First-principles data

According to HSE06, the point defect Fe(In) in ordered In0.25Al0.75P (P-43m) (an ordered alloy) has a nearest-neighbour Fe–P distance, charge state 0 of 2.38 Å, a Fe dopant offset from the lattice site at q = 0 of 0.01 Å, a nearest-neighbour Fe–P distance, charge state -1 of 2.40 Å and a Fe dopant offset from the lattice site at q = -1 of 0.01 Å.